Formula & Symmetry & Case & Method & Result \\
\hline
Ni₂Pd₂Co₃ & R3m & (0001) in-plane biaxial strain of +0.8% & PET-OMat-S (machine-learned potential) & mean atomic volume 12.4 Å^3/atom \\
SrCaHf2O6 & P4/mmm & on the lattice of SrPbHf2O6 & DFT-PBE & wavenumber of the lowest-lying optical phonon at the Brillouin zone centre (negative if imaginary) -133.1 cm^-1 \\
GaInNAs & I2₁2₁2₁ & - & DFT-PBE & bulk modulus 82 GPa \\
AlGaIn₂O₆ & Cm & - & SevenNet-0 (machine-learned potential) & mean atomic volume 12.1 Å^3/atom \\
AlGaLi₂O₄ & Pc & - & PBE+D4 & calculated smallest direct gap 4.016 eV \\
MnFe & P4/mmm & +2.4% uniaxial strain along [001], other dimensions held & MACE-MPA-0 (machine-learned potential) & E(ε) − E(0) 5.160 meV atom⁻¹; σ (uniaxial, tension positive) 6.382 GPa \\
ZrNbSrBaO₆ & Pmmm & - & DFT (LDA) & average DOS within approximately ±0.2 eV of the Fermi level 0.239 states/eV per atom \\
Ge₃C & P3m1 & - & PET-OMAD-S (machine-learned potential) & wavenumber of the lowest-lying optical phonon at the Brillouin zone centre (negative if imaginary) 29.31 cm^-1 \\
NbTaLa₂O₈ & C2 & (100) in-plane biaxial strain of -0.75% & PET-OMat-S+D3(BJ) (machine-learned potential) & E(ε) − E(0) 0.849 meV atom⁻¹; average in-plane normal stress (+ tensile, − compressive) -1.382 GPa \\
WSSe & - & two-dimensional (2D) nanosheet & DFT-PBEsol & hole effective mass (harmonic mean over directions) 0.459 mₑ \\
Hg₂CuAuSi₂ & F222 & under an applied pressure of 10 GPa & DFT-PBE & average DOS within approximately ±0.2 eV of the Fermi level 0.340 states/eV per atom \\
Sn₂ZrHfSe₈ & - & two-dimensional (2D) nanosheet, under an in-plane biaxial strain of -1.5% & PET-OMAD-S (machine-learned potential) & E(ε) − E(0) 4.203 meV atom⁻¹; mean in-plane 2D stress (positive = tensile) -1.117 N/m \\